DFT results

[TASK] V_Al near the interface of coherently strained Al0.25Ga0.75N on GaN(0001), Al0.25Ga0.75N side of interface 2, which is the N-polar (000-1) face of GaN, 1.0 Å in, 4 N nearest neighbours (remark: one site in one model; one charge is only metastable; the defect moves or rebonds away from this site; a broken-symmetry spin state; the same calculation in HSE06 missed its lab check): transition level above valence band of GaN (+2/+1) = -0.34 eV
[HISS] near-interface O vacancy in Al2SiO5/GaN(0001), depth 3.3 Å in a-Al2SiO5 from interface 2 (N-face GaN (000-1) against Al2SiO5), site coordinated by 1 Al and 1 Si (remark: one site in one model; a nearby site is lower; a lower state of another sort isn't counted; includes a wider rearrangement of the stack; a lower structure may be missing; the same calculation in HSE06 missed its lab check): transition level above valence band of GaN (+2/0) = 3.11 eV
[HISS] N on O's site near the interface of SiO2 on the polar faces of GaN, 2.0 Å into the amorphous SiO2 from interface 2, the N face, (000-1), of GaN against SiO2, at a site bonded to 1 Ga + 1 Si (remark: one site in one model; the same calculation in HSE06 missed its lab check): transition level above valence band of GaN (+2/+1) = 1.03 eV, transition level above valence band of GaN (+1/0) = 1.65 eV, transition level above valence band of GaN (0/-1) = 2.28 eV
[TASK] F on N's site with added H near the interface of Si3N4 on the polar faces of GaN, 3.2 Å inside GaN from interface 1, Si3N4/GaN on the (0001) Ga face (remark: one site in one model; its depth differs with its charge; the same calculation in HSE06 missed its lab check): transition level above valence band of GaN (+3/+1) = 0.84 eV
[TASK] C on Ga's site near the interface of Al2O3 on GaN(0001), 3.3 Å into the GaN from interface 1, the Ga face, (0001), of GaN against Al2O3 (remark: one site in one model; includes a wider rearrangement of the stack; involves a charge at which the stack's own anions bond to each other; an unsure charge correction; the same calculation in HSE06 missed its lab check): transition level above valence band of GaN (+4/+3) = 0.12 eV, transition level above valence band of GaN (+3/+1) = 0.65 eV
[r2SCAN meta-GGA] near-interface V_Ga, fully strained (pseudomorphic) Al0.5Ga0.5N on GaN(0001), Al0.5Ga0.5N side of interface 2, which is the N-polar (000-1) face of GaN, 1.0 Å in, 4 N nearest neighbours (remark: one site in one model; one charge is only metastable; a broken-symmetry spin state; the same calculation in HSE06 missed its lab check): transition level above valence band of GaN (+1/0) = -0.06 eV
[HISS] V_Ga near the HfO2/GaN(0001) interface, 3.5-Å depth in GaN relative to interface 1, (0001) (Ga-polar) GaN face adjoining HfO2, bonded to 4 N atoms (remark: one site in one model; the same calculation in HSE06 missed its lab check): transition level above valence band of GaN (-2/-3) = 2.50 eV